Task: estimate the DFT-HSE06 result for CuAu-ordered CuInS$_2$ (P-4m2) (+1% biaxial (001) strain at constant perpendicular cell length).
Answer: nearest-neighbor distance averaged over all atoms 2.395 Å, shortest bond length from Cu to its first coordination sphere 2.363 Å and maximum distance from Cu to its first-shell neighbors 2.363 Å

Task: estimate the DFT-PBEsol result for Ce1 Sc1 Si1 (I4/mmm) (-3% biaxial (001) strain at constant perpendicular cell length).
Answer: nearest-neighbor distance averaged over all atoms 2.862 Å, shortest bond length from Si to its first coordination sphere 2.790 Å and maximum distance from Si to its first-shell neighbors 3.033 Å

Task: estimate the rVV10 result for TaN2F4 (P-1) (+3% uniaxial strain along [001], other dimensions held).
Answer: nearest-neighbor distance averaged over all atoms 1.726 Å, shortest bond length from N to its first coordination sphere 1.104 Å and maximum distance from N to its first-shell neighbors 1.104 Å

Task: estimate the r²SCAN+rVV10 result for B1 N1 (Fmm2) (under +2.25% shear between [001] and [100]).
Answer: nearest-neighbor distance averaged over all atoms 1.435 Å, shortest bond length from N to its first coordination sphere 1.435 Å and maximum distance from N to its first-shell neighbors 1.452 Å

Q: What does DFT-PBEsol give for AgCu2AsSe4 (Pmn21) (on the lattice of AgCu2AsS4)?
A: The nearest-neighbor distance averaged over all atoms is 2.548 Å and the avg. NN distance at the Se site (4 neighbors) is 2.591 Å.

Q: What does DFT-r2SCAN give for B2 Mo2 Pt1 (Immm) (with the lattice vectors of Mo$_2$CoB$_2$)?
A: The nearest-neighbor distance averaged over all atoms is 2.006 Å and the avg. NN distance at the Pt site (4 neighbors) is 2.125 Å.

Task: estimate the r²SCAN+D3(BJ) result for 2H-NbSe$_2$ (under +4.5% shear between [1-100] and [0001]).
Answer: nearest-neighbor distance averaged over all atoms 2.594 Å, shortest bond length from Se to its first coordination sphere 2.593 Å and maximum distance from Se to its first-shell neighbors 2.602 Å

Task: estimate the DFT-r2SCAN result for Cu4 Y1 Zn2 (I4/mmm) (+2.25% biaxial (001) strain at constant perpendicular cell length).
Answer: nearest-neighbor distance averaged over all atoms 2.529 Å, shortest bond length from Y to its first coordination sphere 2.875 Å and maximum distance from Y to its first-shell neighbors 3.028 Å

Q: What does DFT-r2SCAN give for ordered Ga$_{0.75}$Al$_{0.25}$P (P3m1) (with the lattice vectors of Ga$_3$AlAs$_4$)?
A: The nearest-neighbor distance averaged over all atoms is 2.451 Å and the avg. NN distance at the P site (4 neighbors) is 2.455 Å.

Task: estimate the DFT-r2SCAN result for monoclinic NiTi (under +2.4% shear between [100] and [010]).
Answer: nearest-neighbor distance averaged over all atoms 2.491 Å, shortest bond length from Ti to its first coordination sphere 2.491 Å and maximum distance from Ti to its first-shell neighbors 2.579 Å

Q: What does DFT-HSE06 give for ordered In$_{0.25}$Ga$_{0.75}$As (Pm) (with the lattice vectors of InGa$_3$P$_4$)?
A: The nearest-neighbor distance averaged over all atoms is 2.387 Å and the avg. NN distance at the As site (4 neighbors) is 2.416 Å.

Q: What does DFT-r2SCAN give for ordered Hf$_{0.5}$Zr$_{0.5}$O$_2$ (C2/m) (with the lattice vectors of HfTiO$_4$)?
A: The nearest-neighbor distance averaged over all atoms is 1.989 Å and the avg. NN distance at the Zr site (6 neighbors) is 2.030 Å.

Task: estimate the DFT-r2SCAN result for Mg2HgZnSe4 (P3m1) (on the lattice of Mg2HgZnS4).
Answer: nearest-neighbor distance averaged over all atoms 2.427 Å and avg. NN distance at the Se site (4 neighbors) 2.454 Å

Task: estimate the DFT-HSE06 result for Pt2 S7 Sn2 Te1 (Cm) (under +1.8% shear between [001] and [010]).
Answer: nearest-neighbor distance averaged over all atoms 2.433 Å, shortest bond length from Pt to its first coordination sphere 2.364 Å and maximum distance from Pt to its first-shell neighbors 2.636 Å

Q: What does DFT-r2SCAN give for Al1 Ca3 O1 (Pm-3m) (uniaxial [110] strain of +1%, laterally clamped)?
A: The nearest-neighbor distance averaged over all atoms is 2.617 Å, the shortest bond length from O to its first coordination sphere is 2.412 Å and the maximum distance from O to its first-shell neighbors is 2.424 Å.

Task: estimate the DFT-r2SCAN result for Cu3SeF2 (Immm) (on the lattice of Ag3SeF2).
Answer: nearest-neighbor distance averaged over all atoms 2.254 Å and avg. NN distance at the Cu site (6 neighbors) 2.601 Å

Q: What does DFT-r2SCAN give for Ba2 O1 S3 Ti1 (Immm) (with the lattice vectors of Ba$_2$HfOS$_3$)?
A: The nearest-neighbor distance averaged over all atoms is 2.556 Å and the avg. NN distance at the Ti site (2 neighbors) is 2.071 Å.

Task: estimate the DFT-r2SCAN result for Ca2O5I (C2) (remark: doubtful: two programs disagree under PBEsol).
Answer: nearest-neighbor distance averaged over all atoms 1.999 Å, unit-cell edge length a 10.50 Å, b-axis length 4.557 Å and cell parameter along the c axis 6.540 Å

Task: estimate the DFT-r2SCAN result for Al3 As1 In1 Sb3 (P3m1) (with the lattice vectors of InGa$_3$AsSb$_3$).
Answer: nearest-neighbor distance averaged over all atoms 2.614 Å and avg. NN distance at the Al site (4 neighbors) 2.626 Å

Q: What does DFT-r2SCAN give for O4 W1 Y1 (Cmmm) (with the lattice vectors of ScWO$_4$)?
A: The nearest-neighbor distance averaged over all atoms is 1.945 Å and the avg. NN distance at the Y site (6 neighbors) is 2.133 Å.

Q: What does DFT-r2SCAN give for ordered Ge$_{0.5}$Si$_{4.5}$C (Pmm2) (uniaxial [100] strain of +2.4%, laterally clamped)?
A: The nearest-neighbor distance averaged over all atoms is 2.203 Å, the shortest bond length from C to its first coordination sphere is 2.019 Å and the maximum distance from C to its first-shell neighbors is 2.096 Å.

Task: estimate the DFT-r2SCAN result for I4 K2 Se1 (I4/mmm) (under +3.38% shear between [001] and [110]).
Answer: nearest-neighbor distance averaged over all atoms 3.052 Å, shortest bond length from Se to its first coordination sphere 2.823 Å and maximum distance from Se to its first-shell neighbors 2.823 Å

Q: What does DFT-r2SCAN give for B1 W2 (I4/mcm) (+1.5% biaxial (110) strain at constant perpendicular cell length)?
A: The nearest-neighbor distance averaged over all atoms is 2.401 Å, the shortest bond length from B to its first coordination sphere is 2.394 Å and the maximum distance from B to its first-shell neighbors is 2.415 Å.

Q: What does DFT-r2SCAN give for Ca1 Cu2 Zr1 (P4/mmm) (with the lattice vectors of CaZrIr$_2$)?
A: The nearest-neighbor distance averaged over all atoms is 2.829 Å and the avg. NN distance at the Cu site (13 neighbors) is 3.024 Å.